First-principles data

r²SCAN run on monoclinic Ce₃Y₂PuS₆ (C2/m) finished: net spin moment = 0.19 μB/atom
r2SCAN+U run on LiNiCoF6 (P42nm) finished: net spin moment = 0.00 μB/atom
r2SCAN+rVV10 run on rhombohedral K₃Ce₃GeS₈ (R3̄m) finished: net spin moment = 0.07 μB/atom
r²SCAN run on orthorhombic Sc₃RhAg (Cmcm) finished: net spin moment = 0.26 μB/atom
r2SCAN+U run on Sr2NiO3F (I4mm) finished: net spin moment = 0.14 μB/atom
r2SCAN+U run on tetragonal ZnMnO₂ (I4̄2d) finished: net spin moment = 0.00 μB/atom
r²SCAN run on rhombohedral Pu₂ON (R3̄m) finished: net spin moment = 0.00 μB/atom
r2SCAN+U+rVV10 run on Mn2VBr6 (C2/m) finished: net spin moment = 0.00 μB/atom
r2SCAN+U run on orthorhombic CsMgMoF₆ (Imma) finished: net spin moment = 0.33 μB/atom
r²SCAN run on hexagonal TiCuGe (P6̄2m) finished: net spin moment = 0.00 μB/atom
r2SCAN+U run on orthorhombic CuNiMnO₄ (Imma) finished: net spin moment = 0.57 μB/atom
r2SCAN+U+rVV10 run on monoclinic SnV₂Cl₆ (C2/m) finished: net spin moment = 0.00 μB/atom
r²SCAN run on monoclinic K₅NpO₅ (C2) finished: net spin moment = 0.00 μB/atom
r2SCAN+U+rVV10 run on trigonal Cr₃SBr₄Cl₃ (P3m1) finished: net spin moment = 0.82 μB/atom
r²SCAN run on Na2Mn2SnS6 (C2/m) finished: net spin moment = 0.00 μB/atom
r²SCAN run on orthorhombic VW₃Cr₂B₄ (Amm2) finished: net spin moment = 0.00 μB/atom